PdAu4In (C2/m) by LDA → mean density of states in a window of roughly ±0.2 eV centred on EF 0.304 states/eV per atom
SnPtTe (#29), (100) facet, 9.7 Å thick by r2SCAN → mean density of states in a window of roughly ±0.2 eV centred on EF 0.316 states/eV per atom